{"formula": "In2FeO4", "sg": "Fd-3m, No. 227", "xc": "SevenNet-0 (machine-learned potential)", "bulk modulus K [GPa]": 127}
{"formula": "ordered Ru2Ge0.5Si0.5", "sg": "Pmn2_1, No. 31", "xc": "MACE-MPA-0 (machine-learned potential)", "bulk modulus K [GPa]": 290}
{"formula": "ZnHg3Cd2Se3Te3", "sg": "Cm, No. 8", "xc": "SevenNet-l3i5 (machine-learned potential)", "bulk modulus K [GPa]": 38}
{"formula": "Ga3In2Sc3", "sg": "P-6m2, No. 187", "xc": "MACE-MPA-0 (machine-learned potential)", "bulk modulus K [GPa]": 58}
{"formula": "Al2CuCo", "sg": "Cmmm, No. 65", "xc": "EAM (force field)", "bulk modulus K [GPa]": 84}
{"formula": "Cu4Ni", "sg": "C2/m, No. 12", "xc": "EAM (force field)", "bulk modulus K [GPa]": 147}
{"formula": "Cd4Mg2SeTe5", "sg": "Cm, No. 8", "xc": "MACE-MPA-0+D3(BJ) (machine-learned potential)", "bulk modulus K [GPa]": 39}
{"formula": "Co3Pd", "sg": "Imm2", "xc": "MEAM (force field)", "bulk modulus K [GPa]": 275}
{"formula": "CoMoTa2", "sg": "Fm-3m, No. 225", "xc": "EAM (force field)", "bulk modulus K [GPa]": 173}
{"formula": "SnSi2Ge3C6", "sg": "Cm", "xc": "PET-OMAD-S (machine-learned potential)", "bulk modulus K [GPa]": 178}
{"formula": "Sc3Al2N5", "sg": "C2/m", "xc": "PET-MAD-S 1.6 (machine-learned potential)", "bulk modulus K [GPa]": 212}
{"formula": "Al4Sb3As", "sg": "P-43m", "xc": "PET-OMat-S (machine-learned potential)", "bulk modulus K [GPa]": 52}
{"formula": "RhNi4", "sg": "Immm", "xc": "MACE-MPA-0 (machine-learned potential)", "bulk modulus K [GPa]": 217}
{"formula": "In3TeSeS", "sg": "P3m1, No. 156", "xc": "PET-OMat-S (machine-learned potential)", "bulk modulus K [GPa]": 41}
{"formula": "NaSbO2", "sg": "C2/c", "xc": "PBEsol", "bulk modulus K [GPa]": 41}
{"formula": "Ta3NbAs4P4", "sg": "Cm", "xc": "PET-MAD-S 1.6 (machine-learned potential)", "bulk modulus K [GPa]": 132}